DFT results

PBEsol run on PbLaAuSeTe₂ (space group Cmcm) finished: lowest optical phonon at the zone centre (negative if imaginary) = 15.01 cm⁻¹
PBEsol run on Mg2In (space group P-62m) finished: lowest optical phonon at the zone centre (negative if imaginary) = 47.83 cm⁻¹
rVV10 run on BeSe (beryllium selenide) (space group P4/nmm), +1% [100] uniaxial strain, lateral dimensions fixed finished: lowest optical phonon at the zone centre (negative if imaginary) = 123.8 cm⁻¹
PET-OMat-S (machine-learned potential) run on TiNbN (space group P4/nmm) finished: lowest optical phonon at the zone centre (negative if imaginary) = 127.0 cm⁻¹
MACE-MPA-0 (machine-learned potential) run on MgLa3Y2 (space group P4/mmm), -0.75% uniaxial strain along [110] finished: lowest optical phonon at the zone centre (negative if imaginary) = 49.75 cm⁻¹
HSE03 run on NbMo (space group Fd-3m) finished: lowest optical phonon at the zone centre (negative if imaginary) = 213.3 cm⁻¹
GAM run on Na₂CsNbO₄ (space group I4̄2m) finished: lowest optical phonon at the zone centre (negative if imaginary) = 89.70 cm⁻¹, mean electronic relative permittivity = 2.830, long-wavelength refractive index (mean over directions) = 1.682, birefringence (extraordinary less ordinary index) = 0.008
PET-MAD-S 1.6 (machine-learned potential) run on Mg₂NiN₂ (space group C2/m), biaxial ε_∥ = -1.5%, (001) plane finished: lowest optical phonon at the zone centre (negative if imaginary) = 137.7 cm⁻¹